Calculated properties

Q: What does LAK on r2SCAN geometries give for a Zn atom (bonded to 3 O and 1 H; to 4 O without the defect; 1.57 Å from the defect) at an O vacancy holding one H (charge -1; as H on metal; the missing O was bonded to 1 In and 2 Zn; nearest metals Zn at 1.6 Å, Zn at 1.8 Å, In at 1.8 Å, Zn at 2.8 Å and In at 2.9 Å) in amorphous InGaZnO_x (In/Ga/Zn molar ratio 1/1/4) (remark: such values missed their lab check; a learned potential made the glass; metals trap two of the electrons, and in HSE06 such forms are almost never as stable as charge +1)?
A: The ⁶⁷Zn quadrupolar coupling constant C_Q is 20.6 MHz.

Q: What does HSE06 on HSE06+D3(BJ) geometries give for a Mo atom (bonded to 5 S at 2.36 to 2.40 Å and 1 Cl at 2.81 Å; bonded to the added Cl; 3.0 Å into the monolayer MoS2 from the other interface) at Cl on S's site with added H (charge 0; spin moment 2 μB; 0.5 Å into the monolayer MoS2 from the interface) in a stack of amorphous HfO2 on monolayer MoS2 (remark: one small model of the interface)?
A: The ground-state Mo partial charge from intrinsic atomic orbitals is 0.43 e.

Q: What does RPBE give for regular Si-O bond near the a-Y2O3/a-SiO2 interface (0.7 Å into the amorphous SiO2 from interface 1, total charge 0, reaction: among the atoms of Si-O + a free H atom, a step that breaks Y-O, Y-O and Si-O and forms Y-O, Y-O, Y-O and O-H) (remark: one path at one site in one model; a more direct path may be much lower; an end point may not be fully relaxed; may include a change elsewhere in the stack; not checked against measurements)?
A: The Ea,fwd is 0.77 eV and the activation energy of the reverse reaction is 1.39 eV.

Q: What does r2SCAN+rVV10 give for a Si atom (bonded to 4 Cl, and to F of the surface) of intact adsorbed SiCl4 on AlN(0001), with three F for every four top Al atoms (coverage 1.00 per nm²) (remark: the slab has an unscreened polarization field; at best metastable, as a reacted form is lower; a bond of the surface opens)?
A: The shortest Si–Cl bond length is 1.98 angstrom, the distance from Si to its farthest bonded Cl neighbor is 2.34 angstrom, the silicon–fluorine bond distance to the surface is 1.67 angstrom and the height above the topmost non-hydrogen atom of the adsorbate-free surface is 0.9 angstrom.

Task: estimate the DFT-HSE06 result for the carbon–zinc complex (CAl–ZnAl) in corundum (aluminium oxide) (charge -1, spin 1/2, about C1 symmetry, nucleus: O with 1 C at 1.36 Å, 1 Zn at 2.02 Å and 2 Al at 2.06 to 2.15 Å, 1.36 Å from the atom with the most spin).
Answer: ¹⁷O HFC principal value Aii (lowest in magnitude) -0.80 MHz, intermediate-magnitude principal value of the ¹⁷O hyperfine tensor -3.33 MHz, principal component of A(¹⁷O) with the largest absolute value -45.2 MHz and core correction A1c to the ¹⁷O Fermi-contact hyperfine coupling 8.75 MHz

Task: estimate the r2SCAN+rVV10 result for a loss peak (mostly the O-H stretch of weakly hydrogen-bonded OH bonded to Si; the lower in wavenumber of 2 such) in the infrared difference spectrum (after less before, reacting groups only, field normal to the surface, 20 cm-1 line width) of the step O-HfI3* + NH3 → O-HfI2(NH2)* + HI (earlier: HfI4 binds at O-H and loses I as HI) on (101)-oriented alpha-cristobalite SiO2 with 4.9 Q3 Si-OH surface sites per nm² (1.6 nm² cell) (remark: not checked against measurements; the product may have lower forms).
Answer: loss of infrared intensity per cell, expressed as that of a single line of equal height 120 km/mol

Q: What does DFT-r2SCAN give for diffusion of interstitial hydrogen in hexagonal hafnium diboride in P6/mmm, No. 191 (at the highest saddle for diffusion in three dimensions, H next to 2 B)?
A: The closest H-B contact is 1.27 angstrom, the H offset from the nearest ideal B position is 1.08 angstrom and the H jump distance is 1.13 angstrom.

Task: estimate the CCSD(T)//ωB97X-D3(BJ) result for W(CO)5 + H2S → WH(SH)(CO)5 (gas phase, oxidative addition) (remark: the same calculation in ωB97M-V missed its lab check on activation energies; its basis overbinds saddles with such heavy atoms, so the barrier is probably too low).
Answer: ΔH‡(298 K) relative to separated reactants on the singlet surface -31.3 kJ/mol

Q: What does DFT-PBEsol give for Hf randomly substituted for Rh in cubic metallic rhodium in Fm-3m, No. 225 (2.9 per 100 lattice sites)?
A: The g(EF), electronic density of states per atom at the Fermi level is 1.2 states/(eV atom).

Task: estimate the DFT-HSE06 result for an O vacancy holding one H (charge 0; as H on metal; the missing O was bonded to 1 In and 3 Zn; nearest metals Zn at 1.9 Å, Zn at 2.2 Å, In at 2.2 Å, Zn at 2.4 Å and Zn at 3.2 Å) in amorphous InGaZnO_x (In/Ga/Zn molar ratio 2/1/3) (remark: not checked against measurements; a learned potential made the glass; it may ionize in a larger cell).
Answer: E(q) − [E(q+1) + E(q−1)]/2 (positive means charge state q is never stable) 1.59 eV

Q: What does RPBE on r2SCAN geometries give for an indium substitutional on zirconium (InZr) in cubic zirconium monocarbide in Fm-3m, No. 225 (rich limits set by the pure elements or spontaneous vacancies, ignoring other compounds) (remark: not checked against measurements)?
A: The defect formation energy of dissolved In, Zr-rich chemical potentials, bulk In reference is 4.99 eV and the defect formation energy of dissolved In, C-rich chemical potentials, bulk In reference is 4.12 eV.

Task: estimate the RPBE//r2SCAN+rVV10 result for the reaction O-H* + WF6 → O-WF5* + HF (first ligand exchange) on hydroxylated β-Ga2O3 substrate, (010) face, OH site density 5.8 nm^-2 (terminal) and 5.8 nm^-2 (bridging) (1.37 nm² cell) (remark: r2SCAN+rVV10 missed its lab check on barriers; a higher saddle may lie on the way; a lower path may exist).
Answer: ΔE‡ measured from the infinitely separated reactants 0.85 eV, reverse activation barrier, largest minimum-to-saddle rise 0.87 eV and energetic span δE, max(Ej − Ei) with state j after state i, desorption included 0.85 eV

Q: What does rev-vdW-DF2 with HSE06 band edges give for a palladium substitutional on titanium (PdTi) in tetragonal lead titanium oxide (with the pure elements as reservoirs) (remark: not checked against measurements)?
A: The midgap formation energy is 8.63 eV and the q minimizing the formation energy E_f(q) at EF = Eg/2 above the VBM is -2 e.

Task: estimate the r2SCAN on HSE06 geometries result for P on Si's site next to interstitial H in 3C-SiC in F-43m (3C polytype, charge +1, spin 1/2, about C3v symmetry, nucleus: C with 4 Si at 1.86 to 1.89 Å, 4.37 Å from the atom with the most spin, mean of 3 alike) (remark: this charge is never the stable one).
Answer: spin-up minus spin-down electron count in the atom's Voronoi cell 0.018 electrons

Q: What does DFT-HSE06 give for the germanium–vacancy complex (GeLa–VO) in A-type lanthanum(III) oxide (charge 0, spin 1/2, on the O site with 4 La at a mean 2.39 Å, about Cs symmetry, nucleus: O with 1 Ge at 1.91 Å and 3 La at 2.49 to 2.64 Å, 1.91 Å from the atom with the most spin, mean of 2 alike) (remark: this charge is never the stable one)?
A: The atomic p spin population ρp (PAW sphere) is 0.032 electrons.

Task: estimate the r2SCAN+rVV10 result for the reaction Ga(C2H5)3* → Ga vacancy + Ga(C2H5)3(g) at a top Ga atom (originally bonded to 5 F) on GaF3(01-12) at its fivefold site (2.01 nm² cell) (remark: not checked against measurements; a state may be metastable).
Answer: etch product desorption energy 2.27 eV

Task: estimate the r2SCAN on HSE06 geometries result for the sulfur–fluorine complex (S(O)–F(i)) in monoclinic hafnium dioxide in P21/c, No. 14 (charge 0, spin 1/2, on the O site with 3 Hf at a mean 2.08 Å, about C1 symmetry, nucleus: O with 3 Hf at 2.06 to 2.12 Å, 2.48 Å from the atom with the most spin) (remark: this charge is never the stable one).
Answer: eQV_zz/h at the ¹⁷O nucleus -1.23 MHz and spin-up minus spin-down electron count in the atom's Voronoi cell 0.110 electrons

Task: estimate the r2SCAN+rVV10//rev-vdW-DF2 result for the dissociation of adsorbed NH2 into adsorbed NH and H on N-covered, Si-terminated tetragonal WSi2(112) (7.2 N nm⁻²) (1.24 nm² cell) (remark: not checked against measurements; the surface itself rearranges).
Answer: ΔEr (each adsorbed species calculated separately) -0.06 eV

Q: What does DFT-HSE06 give for a rhenium substitutional on molybdenum (ReMo) in 2H-molybdenum(IV) sulfide in P63/mmc, No. 194 (remark: spin-orbit coupling matters here, and is left out; less sure for a partly filled d or f shell)?
A: The donor ionization energy (+/0) is 0.43 eV.

Q: What does TASK give for V_O with 2 added H near the m-HfO2(001)/a-SiO2 interface (0.2 Å into the monoclinic HfO2 from interface 1) (remark: one site in one model; a metastable level in HSE06; the same calculation in HSE06 missed its lab check)?
A: The (0/-1) charge transition level above the VBM of monoclinic HfO2 is 4.65 eV and the (-1/-2) charge transition level above the VBM of monoclinic HfO2 is 4.77 eV.

Q: What does PBEsol on r2SCAN geometries give for Ni migration by the vacancy mechanism in RuSi in Pm-3m (on Si's site, paired with a vacancy of Si) (remark: the same calculation in r2SCAN missed its lab check; may not be converged with the cell's size)?
A: The Ea for diffusion at constant cv is 3.14 eV.

Q: What does DFT-r2SCAN give for cubic ruthenium metal in Fm-3m, No. 225 (in biaxial tension in (110), equal strains in the plane, free along its normal) (remark: past the first instability in r2SCAN)?
A: The d(Ru–Ru) of the most stretched bond at a biaxial strain of 4% is 2.783 angstrom, the d(Ru–Ru) of the most stretched bond at a biaxial strain of 6% is 2.837 angstrom, the d(Ru–Ru) of the most stretched bond at a biaxial strain of 8% is 2.890 angstrom, the d(Ru–Ru) of the most stretched bond at a biaxial strain of 10% is 2.944 angstrom, the d(Ru–Ru) of the most stretched bond at a biaxial strain of 12% is 2.997 angstrom and the d(Ru–Ru) of the most stretched bond at a biaxial strain of 14% is 3.051 angstrom.

Task: estimate the optB88-vdW//rev-vdW-DF2 result for MoF6* + SiH3* → MoF5* + SiH3F* on the Mo/Si-terminated tetragonal MoSi2(110) surface (remark: the same calculation in rev-vdW-DF2 missed its lab check; only an estimate, as no saddle converged).
Answer: activation energy relative to the separately adsorbed reactants 0.24 eV

Q: What does DFT-HSE06 give for a Si vacancy with added 2 H near the interface of SiO2 on the polar faces of 4H-SiC (0.7 Å into the 4H-SiC from interface 1, the Si face, (0001), of 4H-SiC against SiO2) (remark: one site in one model; the passivant doesn't stay bonded at the defect; the defect moves or rebonds away from this site; its depth differs with its charge)?
A: The integrated spin density in charge state +3 is 1 μ_B and the largest Hirshfeld atomic magnetic moment, on C, in charge state +3 is 0.51 μ_B.

Q: What does ωB97M-V//r2SCAN+rVV10 give for HfCp(NMe2)3 adsorbed on fluorinated bixbyite Y2O3(111), with 3.1 bridging F per nm² (coverage 0.52 per nm², intact) (remark: not checked against measurements)?
A: The E_slab+ads − E_slab − E_ads,free is -2.05 eV.

Q: What does PBEsol ΔSCF on r2SCAN+rVV10 geometries give for a surface Si atom (bonded to 3 N, and to Cl of the adsorbate; 0.1 Å above the adsorbate-free surface's top heavy atom) beside intact adsorbed HCl on bare (10-10) face of beta-Si3N4 (coverage 0.76 per nm²) (remark: its lab check passed, but had no case like this; at best metastable, as a reacted form is lower)?
A: The Si 2p3/2 BE (vs. E_vac of the adsorbate-free surface, one-point calibration to experiment) is 108.21 eV and the Si 2p3/2 chemical shift referenced to the substrate's own Si 2p3/2 line is 0.94 eV.

Task: estimate the RPBE//r2SCAN+rVV10 result for the reaction OH* + aniline → NHPh* + H2O (surface group's replacement) on OH-terminated amorphous InGaZnO4 (6.9 OH nm⁻²) (1.16 nm² cell) (remark: not checked against measurements; one patch of a glass that a learned potential made).
Answer: reactant adsorption energy (negative if bound) 0.31 eV, energy of reaction ΔEr at the most favourable site studied (reactants and products both separated) 0.36 eV and reaction energy ΔEr before product desorption, referenced to the separated reactants 0.89 eV

Q: What does transition-state theory on HSE06-D3(BJ)//r2SCAN+rVV10 give for the reaction CH2* → CH* + H* (decomposition of an adsorbed fragment; the group's H moves to a surface Si atom that is two bonds from its site) bridging the two atoms of one dimer (Si and Si) on Si(001)-(2×1), bare except at the reaction site (2.36 nm² cell) (remark: r2SCAN+rVV10 missed its lab check on barriers)?
A: The log10 k (k in s⁻¹) at 400 °C is -3.6, the log10 k (k in s⁻¹) at 600 °C is 0.2, the log10 k (k in s⁻¹) at 800 °C is 2.7 and the log10 k (k in s⁻¹) at 1000 °C is 4.3.

Q: What does r2SCAN with semicore states give for an In atom (bonded to 6 O at 2.13 to 2.28 Å) in In2O3 with an amorphous structure (defect-free, quenched sample 6) (remark: such values missed their lab check, which had only other elements; a learned potential made the glass)?
A: The ¹¹⁵In NQCC (C_Q) is 144 MHz.

Task: estimate the DFT-r2SCAN result for an ordered alloy formed by replacing 1 out of every 16 Cu atoms with Ru in copper in Fm-3m, No. 225 (neutral Cu15Ru cell of symmetry Im-3m, in tension along [110], other stresses relaxed) (remark: run without spin, though a magnetic state lies lower at the highest stress).
Answer: ε_trans along [001] at ε_axial = +1% -0.9 %, ε_trans along [001] at ε_axial = +2.5% -2.2 %, ε_trans along [001] at ε_axial = +5% -4.7 %, ε_trans along [001] at ε_axial = +6.2% -6.2 %, ε_trans along [001] at ε_axial = +6.8% -6.8 % and ε_trans along [001] at ε_axial = +7.5% -7.7 %

Q: What does HSE06 ΔSCF on r2SCAN geometries give for an O atom (of a hydroxyl; neighbours Zn at 2.06 Å (which has 4 O), Zn at 2.08 Å (4 O), Zn at 2.08 Å (4 O); H at 0.968 Å; 0.97 Å from the defect) at interstitial H (charge -1; as a hydroxyl; nearest metals Zn at 2.4 Å, Zn at 2.6 Å, Zn at 2.6 Å, Zn at 2.6 Å and Zn at 2.7 Å) in amorphous Ga-Zn oxide (Ga:Zn = 1:2) (remark: a learned potential made the glass; metals trap two of the electrons, and in HSE06 such forms are almost never as stable as charge +1; includes a lasting rearrangement of the glass; without the cell's charged background, about 0.2 eV higher per unit of positive charge)?
A: The O 1s chemical shift in binding energy, referenced to the average of all O sites in the defect-free film is 1.00 eV.

Q: What does PBEsol ΔSCF on r2SCAN+rVV10 geometries give for an Ir atom (bonded to 5 C, and to O and 3 Ir of the surface) of intact adsorbed (1,3-cyclohexadiene)(methylcyclopentadienyl)iridium on Ir(111)-(2×2) with 0.25 ML of O in fcc sites (coverage 0.98 per nm²) (remark: not checked against measurements; partly dissociated, with a bond stretched by over 18%; a bond of the surface opens; less sure for a transition metal in a compound)?
A: The core-level Ir 4f7/2 binding-energy shift (relative to Ir bonded to 9 C in gaseous Ir(MeCp)(chd), after adding the adsorbate-free surface's work function) is 0.23 eV.